Relaxed structures from a DFT study of Be on Si's site next to Sc on Si's site in SiC (P63mc)

They can include metastable forms and reference structures, such as a clean host or a free molecule. Learned potentials proposed many of the starting structures, and made any amorphous part.

A periodic cell (BeC200ScSi198, charge -1), relaxed in HSEsol:
400
Lattice="15.3109 0 0 -7.6554 13.2596 0 0 0 20.0429" pbc="T T T"
Si 0.002 0 0.002
Si 3.062 0 0
Si 6.126 0.001 -0.001
Si 9.19 0.002 0
Si 12.251 0.001 -0.001
Si 4.591 2.65 0.004
Si -1.53 2.652 0.001
Si 1.533 2.651 0.005
Si 7.657 2.652 0.001
Si 10.719 2.653 -0.001
Si 0 5.304 0
Si 3.06 5.303 0
Si 6.123 5.302 -0.002
Si 1.53 7.956 -0.002
Si 3.064 10.609 -0.002
C 6.127 0 1.877
C 9.191 0 1.878
C 12.251 -0.001 1.879
C -1.53 2.65 1.881
C 1.534 2.647 1.888
C 4.589 2.646 1.887
C 7.656 2.651 1.879
C 10.719 2.651 1.879
C 0 5.302 1.881
C 3.059 5.302 1.88
C 6.121 5.299 1.877
C 9.185 5.3 1.875
C 12.249 5.301 1.878
C -1.53 7.951 1.871
C 1.53 7.954 1.878
C 4.59 7.954 1.877
C 7.651 7.951 1.872
C 10.716 7.95 1.872
C -3.058 10.607 1.875
C 0.007 10.608 1.87
C 3.065 10.607 1.877
C 6.124 10.605 1.875
C 9.186 10.605 1.877
C -7.652 13.256 1.883
C -4.594 13.256 1.879
Si 0 1.764 2.511
Si 3.061 1.755 2.523
Si 6.125 1.766 2.508
Si 9.188 1.767 2.507
Si 12.25 1.766 2.507
Si -1.531 4.417 2.508
Si 1.529 4.416 2.511
Si 4.589 4.415 2.507
Si 7.653 4.417 2.505
Si 10.717 4.418 2.505
Si -3.062 7.07 2.5
Si -0.001 7.07 2.506
Si 3.059 7.069 2.507
Si 6.119 7.067 2.501
Si 9.182 7.067 2.497
Si -4.592 9.719 2.493
Si -1.521 9.719 2.488
Si 1.535 9.723 2.504
Si 4.594 9.721 2.505
Si 7.653 9.718 2.498
Si -6.119 12.372 2.512
Si -3.061 12.378 2.502
Si 0.004 12.375 2.502
Si 3.065 12.375 2.506
Si 6.126 12.372 2.506
C 3.06 1.741 4.42
C 0 1.761 4.394
C 6.125 1.766 4.39
C 9.188 1.768 4.392
C 12.25 1.766 4.392
C -1.533 4.416 4.393
C 1.526 4.414 4.395
C 4.584 4.412 4.39
C 7.65 4.416 4.39
C 10.715 4.419 4.39
C -3.064 7.069 4.384
C -0.004 7.069 4.393
C 3.055 7.068 4.391
C 6.112 7.062 4.384
C 9.176 7.064 4.377
C -4.587 9.716 4.371
C -1.509 9.716 4.36
C 1.538 9.722 4.387
C 4.596 9.719 4.39
C 7.651 9.711 4.379
C -6.119 12.363 4.403
C -3.057 12.377 4.384
C 0.008 12.374 4.383
C 3.067 12.374 4.39
C 6.126 12.369 4.389
Si 9.191 -0.001 5.012
Si -1.529 2.647 5.016
Si 1.53 2.644 5.021
Si 4.591 2.644 5.016
Si 7.654 2.649 5.015
Si 10.719 2.65 5.013
Si -0.005 5.302 5.017
Si 3.056 5.299 5.015
Si 6.114 5.295 5.009
Si 9.18 5.3 5.008
Si 12.247 5.302 5.009
Si 7.642 7.943 4.999
Si 10.707 7.948 4.988
Si -1.535 7.96 5.005
Si 1.527 7.957 5.012
Si 4.586 7.951 5.01
Si -3.035 10.601 4.956
Si 0.009 10.609 5.006
Si 3.067 10.607 5.011
Si 6.128 10.601 5.01
Si 9.185 10.586 4.993
Si -1.521 13.256 5.009
Si 4.598 13.256 5.012
Si 7.657 13.25 5.013
Si -4.586 13.225 5.06
C -2.996 10.586 6.793
C 9.198 0.002 6.888
C -1.528 2.648 6.894
C 1.532 2.644 6.89
C 4.586 2.646 6.885
C 7.655 2.652 6.892
C 10.721 2.654 6.891
C -0.012 5.309 6.897
C 3.05 5.301 6.893
C 6.108 5.293 6.886
C 9.178 5.301 6.887
C 12.245 5.305 6.887
C 7.628 7.931 6.874
C 10.695 7.943 6.859
C -1.547 7.967 6.893
C 1.519 7.961 6.891
C 4.58 7.951 6.888
C 0.015 10.614 6.88
C 3.073 10.609 6.889
C 6.136 10.6 6.891
C 9.182 10.561 6.861
C 7.659 13.244 6.883
C -1.511 13.255 6.873
C 4.601 13.257 6.889
C -4.579 13.184 7
Si 1.514 0.879 7.547
Si 4.64 0.885 7.538
Si 7.666 0.883 7.525
Si 10.727 0.884 7.519
Si 13.789 0.877 7.524
Si 0 3.539 7.527
Si 3.059 3.528 7.524
Si 6.117 3.528 7.526
Si 9.186 3.535 7.519
Si 12.253 3.538 7.519
Si -1.547 6.208 7.516
Si 1.521 6.193 7.52
Si 4.581 6.183 7.519
Si 7.636 6.171 7.515
Si 10.709 6.186 7.507
Si 3.054 8.843 7.517
Si 6.112 8.83 7.514
Si 9.152 8.798 7.503
Si -3.102 8.863 7.456
Si -0.011 8.859 7.513
Si -4.533 11.309 7.473
Si -1.511 11.496 7.54
Si 1.544 11.496 7.52
Si 4.608 11.491 7.518
Si 7.682 11.478 7.509
C -3.387 9.134 9.298
C -4.315 10.686 9.289
C 1.442 0.942 9.375
C 7.713 0.91 9.406
C 10.742 0.896 9.403
C 13.778 0.88 9.407
C 4.748 0.958 9.365
C 3.059 3.543 9.405
C 9.197 3.549 9.402
C -0.019 3.589 9.409
C 6.126 3.552 9.407
C 12.257 3.556 9.403
C 1.513 6.212 9.403
C 4.577 6.192 9.403
C 7.626 6.158 9.399
C 10.708 6.199 9.393
C -1.593 6.301 9.403
C 9.071 8.725 9.386
C 3.041 8.849 9.402
C 6.092 8.834 9.4
C -0.031 8.889 9.398
C -1.465 11.546 9.392
C 1.574 11.506 9.404
C 4.632 11.494 9.403
C 7.75 11.474 9.396
Sc -4.5 12.949 9.863
Si 0.019 0.009 10.023
Si 6.182 0.016 10.019
Si 9.216 0.015 10.023
Si 12.261 0.005 10.024
Si 4.6 2.648 10.023
Si -1.525 2.66 10.021
Si 1.523 2.654 10.02
Si 7.662 2.665 10.021
Si 10.727 2.664 10.02
Si -3.076 5.33 10.022
Si 3.044 5.307 10.021
Si 6.105 5.295 10.025
Si 9.175 5.309 10.019
Si -0.034 5.362 10.022
Si 7.581 7.903 10.028
Si 1.502 7.978 10.022
Si 4.565 7.958 10.022
Si 10.636 7.961 10.011
Si -1.594 8.109 10.033
Si 9.229 10.438 10.029
Si 3.086 10.617 10.022
Si 6.165 10.603 10.02
Si 0.008 10.665 10.021
Be -2.82 10.726 10.2
C 6.143 0.016 11.912
C 9.202 0.011 11.905
C 12.257 0.004 11.904
C -1.529 2.659 11.902
C 1.528 2.661 11.902
C 4.591 2.657 11.905
C 7.659 2.664 11.903
C 10.723 2.662 11.901
C -3.067 5.32 11.899
C -0.016 5.329 11.899
C 3.051 5.312 11.901
C 6.113 5.307 11.906
C 9.182 5.313 11.899
C 7.636 7.949 11.907
C -1.559 8.005 11.896
C 1.519 7.972 11.899
C 4.582 7.96 11.902
C 10.706 7.969 11.89
C -6.107 10.592 11.899
C 0.015 10.628 11.908
C 3.075 10.616 11.903
C 6.139 10.609 11.899
C -7.648 13.257 11.905
C -3.032 10.636 11.964
C -4.58 13.25 11.999
Si 3.062 1.75 12.519
Si 0.006 1.769 12.524
Si 6.124 1.774 12.527
Si 9.19 1.778 12.526
Si 12.253 1.774 12.526
Si -1.537 4.43 12.523
Si 1.52 4.426 12.521
Si 4.583 4.418 12.528
Si 7.65 4.427 12.527
Si 10.715 4.43 12.525
Si -3.076 7.092 12.52
Si -0.019 7.098 12.516
Si 3.049 7.079 12.525
Si 6.11 7.07 12.535
Si 9.18 7.081 12.526
Si 1.534 9.742 12.527
Si 4.601 9.729 12.525
Si 7.666 9.721 12.528
Si -4.548 9.75 12.522
Si -1.537 9.774 12.547
Si -6.102 12.378 12.53
Si 0.008 12.392 12.533
Si 3.071 12.384 12.53
Si 6.136 12.38 12.527
Si -3.05 12.378 12.554
C 0.001 1.77 14.414
C 3.06 1.784 14.421
C 6.126 1.778 14.419
C 9.189 1.776 14.414
C 12.25 1.773 14.413
C -1.534 4.426 14.41
C 1.524 4.429 14.41
C 4.588 4.426 14.416
C 7.654 4.428 14.414
C 10.717 4.427 14.411
C -3.064 7.082 14.409
C -0.008 7.083 14.406
C 3.056 7.078 14.412
C 6.118 7.074 14.419
C 9.186 7.078 14.412
C -4.588 9.728 14.42
C -1.514 9.73 14.436
C 1.538 9.732 14.415
C 4.598 9.728 14.412
C 7.658 9.724 14.414
C -6.131 12.368 14.425
C -3.045 12.389 14.449
C 0.008 12.385 14.422
C 3.067 12.381 14.416
C 6.126 12.378 14.415
Si 0.004 -0.001 15.033
Si 3.066 0.006 15.023
Si 6.13 0.009 15.042
Si 9.191 0.007 15.033
Si 12.253 0.004 15.031
Si -1.528 2.656 15.029
Si 1.533 2.658 15.03
Si 4.589 2.656 15.032
Si 7.654 2.658 15.031
Si 10.719 2.658 15.03
Si -3.063 5.313 15.027
Si -0.004 5.313 15.025
Si 3.057 5.308 15.029
Si 6.119 5.306 15.032
Si 9.185 5.31 15.029
Si -4.594 7.967 15.03
Si -1.532 7.968 15.034
Si 1.527 7.964 15.027
Si 4.589 7.96 15.031
Si 7.653 7.958 15.031
Si -6.119 10.608 15.034
Si -3.053 10.618 15.034
Si 0.007 10.617 15.039
Si 3.067 10.613 15.031
Si 6.129 10.611 15.03
C 0 0.003 16.915
C 3.061 0.004 16.914
C 6.131 0.008 16.923
C 9.191 0.006 16.914
C 12.252 0.004 16.913
C -1.53 2.656 16.912
C 1.529 2.657 16.914
C 4.594 2.656 16.916
C 7.657 2.656 16.914
C 10.72 2.656 16.911
C -3.062 5.308 16.909
C -0.002 5.308 16.909
C 3.06 5.306 16.912
C 6.123 5.305 16.914
C 9.186 5.307 16.911
C -4.593 7.957 16.913
C -1.532 7.957 16.915
C 1.529 7.959 16.909
C 4.591 7.958 16.912
C 7.655 7.957 16.912
C -6.123 10.607 16.917
C -3.06 10.61 16.919
C 0.006 10.614 16.919
C 3.066 10.611 16.912
C 6.127 10.61 16.912
Si 1.533 0.887 17.538
Si 4.593 0.886 17.538
Si 7.659 0.889 17.542
Si 10.721 0.888 17.538
Si 13.783 0.887 17.539
Si 0.001 3.539 17.538
Si 3.061 3.537 17.538
Si 6.124 3.536 17.54
Si 9.188 3.539 17.537
Si 12.25 3.539 17.536
Si -1.532 6.19 17.536
Si 1.529 6.191 17.536
Si 4.591 6.189 17.537
Si 7.654 6.189 17.536
Si 10.718 6.19 17.535
Si -3.063 8.844 17.538
Si -0.001 8.844 17.536
Si 3.061 8.843 17.536
Si 6.124 8.842 17.535
Si 9.187 8.841 17.538
Si -4.592 11.496 17.537
Si -1.529 11.497 17.539
Si 1.536 11.497 17.539
Si 4.596 11.495 17.536
Si 7.658 11.494 17.537
C 1.531 0.885 19.426
C 4.593 0.884 19.426
C 7.659 0.886 19.427
C 10.721 0.886 19.424
C 13.782 0.885 19.426
C 0.002 3.537 19.426
C 3.062 3.536 19.427
C 6.123 3.534 19.427
C 9.188 3.536 19.423
C 12.25 3.536 19.423
C -1.531 6.186 19.422
C 1.53 6.189 19.423
C 4.591 6.188 19.423
C 7.654 6.186 19.422
C 10.718 6.186 19.421
C -3.062 8.839 19.424
C 0 8.84 19.422
C 3.061 8.841 19.422
C 6.123 8.839 19.421
C 9.185 8.838 19.424
C -4.593 11.492 19.424
C -1.528 11.493 19.424
C 1.536 11.495 19.423
C 4.595 11.493 19.422
C 7.656 11.492 19.424
Si -3.062 5.303 20.041
Si 9.186 5.302 20.039
Si -4.593 7.954 20.038
Si -1.531 7.954 20.037
Si 4.591 7.956 20.04
Si 7.653 7.954 20.038
Si -6.124 10.608 20.04
Si -3.061 10.609 20.039
Si 0.004 10.61 20.037
Si 6.125 10.608 20.04

A periodic cell (BeC200ScSi198, charge -2, net moment 1 μB), relaxed in HSEsol:
400
Lattice="15.3109 0 0 -7.6554 13.2596 0 0 0 20.0429" pbc="T T T"
Si -0.001 0.003 0.005
Si 3.061 0.001 0
Si 6.123 0.001 0
Si 12.249 0.003 0.002
Si -1.531 2.653 0.006
Si 1.528 2.653 0.006
Si 4.592 2.653 0.001
Si 7.655 2.653 -0.001
Si 10.719 2.652 0.002
Si -3.061 5.302 0.005
Si -0.002 5.302 0.006
Si 3.06 5.303 0.004
Si 6.123 5.304 0.001
Si 9.186 5.304 0.001
Si -4.594 7.955 0
Si -1.532 7.955 0
Si 1.531 7.955 0.001
Si 4.592 7.956 0.001
Si 7.654 7.956 0.001
Si -6.126 10.608 0
Si -3.063 10.608 0
Si -0.001 10.607 0
Si 3.062 10.608 -0.001
Si 6.124 10.609 0.001
C -0.001 0.004 1.882
C 3.062 0 1.875
C 6.123 0 1.876
C 9.184 -0.001 1.874
C 12.248 0.002 1.88
C -1.532 2.652 1.882
C 1.528 2.652 1.882
C 4.592 2.652 1.876
C 7.653 2.652 1.876
C 10.718 2.651 1.88
C -3.06 5.302 1.882
C -0.003 5.302 1.882
C 3.06 5.303 1.88
C 6.123 5.304 1.879
C 9.185 5.304 1.878
C -1.532 7.956 1.875
C 1.53 7.955 1.876
C 4.592 7.955 1.879
C 7.654 7.956 1.879
C 10.716 7.956 1.877
C -3.063 10.608 1.877
C -0.002 10.607 1.876
C 3.061 10.607 1.876
C 6.123 10.608 1.878
C 9.185 10.607 1.877
Si -0.005 1.774 2.529
Si 3.059 1.768 2.511
Si 6.121 1.768 2.507
Si 9.185 1.767 2.504
Si 12.254 1.771 2.522
Si -1.529 4.414 2.529
Si 1.527 4.418 2.521
Si 4.59 4.419 2.51
Si 7.654 4.42 2.508
Si 10.718 4.42 2.51
Si -3.062 7.072 2.507
Si -0.002 7.07 2.511
Si 3.059 7.07 2.51
Si 6.122 7.071 2.509
Si 9.186 7.071 2.508
Si -4.594 9.724 2.507
Si -1.532 9.722 2.507
Si 1.529 9.722 2.507
Si 4.592 9.724 2.508
Si 7.654 9.724 2.508
Si -6.125 12.377 2.507
Si -3.065 12.376 2.507
Si -0.002 12.375 2.506
Si 3.06 12.376 2.504
Si 6.124 12.377 2.51
C -0.006 1.772 4.408
C 3.061 1.766 4.383
C 6.122 1.767 4.387
C 9.18 1.765 4.382
C 12.253 1.771 4.401
C -1.531 4.413 4.408
C 1.528 4.419 4.394
C 4.591 4.419 4.392
C 7.654 4.42 4.391
C 10.715 4.42 4.388
C -3.063 7.076 4.384
C -0.002 7.073 4.383
C 3.06 7.071 4.392
C 6.123 7.072 4.392
C 9.185 7.071 4.391
C -4.595 9.724 4.388
C -1.534 9.724 4.389
C 1.528 9.723 4.387
C 4.591 9.723 4.391
C 7.654 9.724 4.391
C -6.122 12.374 4.384
C -3.064 12.375 4.389
C -0.004 12.374 4.388
C 3.056 12.373 4.382
C 6.123 12.374 4.388
Si 0.004 0.003 5.011
Si 3.06 0.005 5.015
Si 6.121 0 5.01
Si 9.183 -0.001 5.008
Si 12.242 0 5.008
Si 4.586 2.648 5.014
Si 7.652 2.649 5.01
Si 10.714 2.647 5.008
Si -3.058 5.306 5.011
Si 3.052 5.299 5.019
Si 6.12 5.301 5.013
Si 9.188 5.302 5.014
Si -4.592 7.956 5.011
Si -1.529 7.952 5.015
Si 1.524 7.952 5.014
Si 4.588 7.954 5.013
Si 7.654 7.956 5.012
Si -6.124 10.61 5.011
Si -3.063 10.608 5.011
Si -0.003 10.606 5.01
Si 3.058 10.607 5.01
Si 6.122 10.611 5.014
Si -1.524 2.656 5.103
Si 1.526 2.654 5.054
Si -0.001 5.3 5.054
C 1.553 2.64 6.885
C 10.689 2.646 6.871
C 4.598 2.653 6.889
C 7.648 2.651 6.886
C -3.068 5.319 6.873
C 0 5.329 6.885
C 3.061 5.304 6.893
C 6.123 5.304 6.891
C 9.184 5.304 6.892
C -1.539 7.959 6.892
C 1.534 7.96 6.889
C 4.592 7.955 6.891
C 7.654 7.956 6.89
C 10.714 7.959 6.887
C -3.065 10.607 6.889
C -0.004 10.607 6.888
C 3.057 10.603 6.886
C 6.123 10.606 6.892
C 9.187 10.604 6.887
C -7.646 13.248 6.873
C 4.574 13.239 6.871
C -4.595 13.252 6.892
C -1.534 13.258 6.888
C 1.524 13.256 6.886
C 13.759 2.641 6.977
Si 1.522 0.919 7.501
Si 4.585 0.886 7.511
Si 7.651 0.884 7.513
Si 10.717 0.885 7.508
Si 13.776 0.85 7.496
Si 3.032 3.521 7.503
Si 6.118 3.532 7.513
Si 9.178 3.532 7.518
Be 0.04 3.56 7.457
Si 12.217 3.55 7.496
Si -1.506 6.163 7.501
Si 1.503 6.17 7.503
Si 4.584 6.183 7.515
Si 7.654 6.187 7.516
Si 10.721 6.19 7.517
Si -3.062 8.838 7.514
Si -0.003 8.833 7.511
Si 3.056 8.837 7.513
Si 6.122 8.84 7.516
Si 9.187 8.841 7.515
Si -4.595 11.494 7.514
Si -1.534 11.49 7.513
Si 1.528 11.489 7.513
Si 4.585 11.488 7.518
Si 7.659 11.495 7.517
C 13.775 0.659 9.326
C 12.051 3.646 9.326
C 0.329 3.726 9.285
C 1.528 0.881 9.401
C 4.593 0.881 9.401
C 7.65 0.881 9.401
C 10.714 0.882 9.395
C 3.113 3.541 9.398
C 6.125 3.537 9.401
C 9.144 3.534 9.402
C -1.536 6.187 9.401
C 1.56 6.23 9.398
C 4.599 6.192 9.402
C 7.652 6.19 9.402
C 10.697 6.225 9.403
C -3.065 8.844 9.402
C -0.003 8.842 9.401
C 3.063 8.84 9.401
C 6.124 8.836 9.402
C 9.185 8.839 9.401
C -4.592 11.489 9.402
C -1.533 11.491 9.401
C 1.526 11.489 9.401
C 4.569 11.457 9.402
C 7.676 11.456 9.403
Sc -1.433 2.709 9.725
Si 3.057 -0.001 10.015
Si 9.187 0.001 10.014
Si 4.61 2.649 10.019
Si 1.597 2.651 10.024
Si 7.642 2.651 10.02
Si 10.692 2.665 10.007
Si 3.067 5.307 10.012
Si 6.124 5.304 10.016
Si 9.184 5.304 10.013
Si 12.218 5.32 10.009
Si 0.031 5.363 10.024
Si -4.601 7.968 10.02
Si -1.535 7.952 10.015
Si 1.536 7.972 10.019
Si 4.592 7.956 10.016
Si 7.655 7.956 10.017
Si -6.118 10.597 10.02
Si -3.063 10.608 10.018
Si -0.003 10.607 10.017
Si 3.054 10.598 10.02
Si 6.123 10.606 10.013
Si 4.592 13.232 10.007
Si 7.654 13.226 10.009
Si -1.534 13.258 10.017
C 3.064 -0.001 11.901
C 6.125 -0.001 11.901
C 9.186 0.001 11.899
C 12.248 -0.001 11.895
C 1.546 2.649 11.909
C 4.599 2.649 11.904
C 7.654 2.65 11.903
C 10.716 2.653 11.895
C -3.065 5.31 11.899
C 0.004 5.319 11.909
C 3.064 5.306 11.899
C 6.125 5.304 11.9
C 9.186 5.305 11.899
C -4.594 7.961 11.904
C -1.532 7.959 11.901
C 1.531 7.963 11.904
C 4.593 7.957 11.9
C 7.655 7.956 11.9
C -6.121 10.606 11.904
C -3.062 10.609 11.902
C -0.001 10.609 11.901
C 3.059 10.609 11.903
C 6.124 10.608 11.899
C -7.652 13.256 11.899
C -1.516 2.662 11.956
Si -0.011 1.777 12.516
Si 3.066 1.766 12.53
Si 6.127 1.767 12.528
Si 9.193 1.771 12.522
Si 12.274 1.783 12.5
Si -1.529 4.407 12.516
Si 1.53 4.42 12.52
Si 4.593 4.419 12.523
Si 7.657 4.419 12.523
Si 10.723 4.418 12.518
Si -3.062 7.069 12.524
Si 0 7.077 12.53
Si 3.061 7.073 12.523
Si 6.124 7.072 12.523
Si 9.188 7.072 12.523
Si -4.593 9.725 12.528
Si -1.532 9.724 12.525
Si 1.531 9.727 12.528
Si 4.593 9.727 12.523
Si 7.655 9.726 12.523
Si -6.127 12.378 12.524
Si -3.063 12.376 12.525
Si 0.002 12.377 12.524
Si 3.067 12.381 12.522
Si 6.125 12.382 12.518
C 0.012 1.763 14.418
C 3.068 1.767 14.418
C 6.126 1.768 14.416
C 9.186 1.768 14.412
C 12.243 1.766 14.409
C -1.53 4.434 14.418
C 1.531 4.421 14.413
C 4.594 4.42 14.412
C 7.656 4.421 14.412
C 10.719 4.421 14.411
C -3.063 7.075 14.414
C 0.001 7.078 14.418
C 3.062 7.073 14.412
C 6.124 7.072 14.411
C 9.187 7.072 14.412
C -4.593 9.725 14.416
C -1.531 9.726 14.414
C 1.531 9.726 14.416
C 4.593 9.725 14.412
C 7.655 9.724 14.412
C -6.122 12.375 14.414
C -3.061 12.376 14.414
C 0 12.377 14.412
C 3.062 12.376 14.412
C 6.125 12.377 14.411
Si 0.002 0.003 15.029
Si 3.062 0 15.031
Si 6.125 0 15.03
Si 9.188 0.002 15.028
Si 12.249 0.006 15.025
Si -1.529 2.654 15.011
Si 1.532 2.65 15.03
Si 4.595 2.652 15.032
Si 7.658 2.652 15.029
Si 10.722 2.65 15.025
Si -3.059 5.305 15.029
Si -0.002 5.306 15.03
Si 3.06 5.303 15.029
Si 6.125 5.304 15.029
Si 9.189 5.303 15.028
Si -4.593 7.956 15.03
Si -1.532 7.957 15.031
Si 1.531 7.958 15.032
Si 4.593 7.957 15.029
Si 7.656 7.957 15.028
Si -6.124 10.609 15.03
Si -3.062 10.609 15.031
Si 0 10.609 15.03
Si 3.063 10.611 15.029
Si 6.124 10.612 15.028
C 0 -0.001 16.913
C 3.062 0 16.912
C 6.124 0 16.911
C 9.187 0.001 16.91
C 12.249 0 16.91
C -1.531 2.653 16.904
C 1.533 2.654 16.913
C 4.594 2.653 16.913
C 7.656 2.653 16.911
C 10.718 2.653 16.91
C -3.063 5.305 16.913
C 0.002 5.306 16.913
C 3.062 5.305 16.911
C 6.124 5.305 16.91
C 9.186 5.305 16.911
C -4.594 7.956 16.912
C -1.532 7.957 16.912
C 1.532 7.957 16.913
C 4.593 7.956 16.91
C 7.655 7.956 16.91
C -6.125 10.608 16.912
C -3.062 10.608 16.912
C 0 10.609 16.911
C 3.063 10.609 16.911
C 6.124 10.608 16.911
Si 1.53 0.886 17.538
Si 4.593 0.885 17.538
Si 7.656 0.885 17.536
Si 10.719 0.886 17.536
Si 13.78 0.887 17.535
Si -0.001 3.536 17.537
Si 3.061 3.537 17.54
Si 6.125 3.537 17.537
Si 9.188 3.536 17.537
Si 12.251 3.535 17.535
Si -1.531 6.187 17.538
Si 1.531 6.188 17.54
Si 4.593 6.188 17.538
Si 7.656 6.188 17.537
Si 10.718 6.187 17.539
Si -3.063 8.84 17.538
Si 0 8.84 17.538
Si 3.063 8.841 17.537
Si 6.124 8.841 17.537
Si 9.186 8.84 17.537
Si -4.594 11.492 17.538
Si -1.531 11.492 17.538
Si 1.532 11.493 17.536
Si 4.594 11.494 17.537
Si 7.655 11.494 17.539
C 1.53 0.885 19.424
C 4.593 0.885 19.422
C 7.654 0.885 19.421
C 10.717 0.884 19.422
C 13.779 0.886 19.423
C -0.001 3.536 19.423
C 3.061 3.536 19.425
C 6.124 3.537 19.422
C 9.187 3.536 19.423
C 12.249 3.536 19.423
C -1.531 6.188 19.424
C 1.53 6.188 19.425
C 4.592 6.188 19.423
C 7.655 6.188 19.422
C 10.718 6.187 19.425
C -3.063 8.84 19.422
C 0 8.84 19.422
C 3.062 8.84 19.422
C 6.124 8.84 19.422
C 9.185 8.84 19.422
C -4.594 11.492 19.422
C -1.532 11.492 19.422
C 1.531 11.492 19.421
C 4.593 11.493 19.423
C 7.654 11.493 19.425
Si 9.186 0 20.041
